DFT results

crystal	case	method	atomic charge of La from Bader analysis [e]	sum of the Bader charges of the ligands [e]	outward displacement Δz of the lanthanum atom [Å]	d_min(La–surface) [Å]	number of surface atoms still bonded to the La atom
LaF3(0001) surface	top La atom (originally bonded to 9 F) carrying 1 OH (the surface has 1 F fewer), 1.33 nm² surface cell	r²SCAN+rVV10	2.38	-0.74	0.00	2.42	8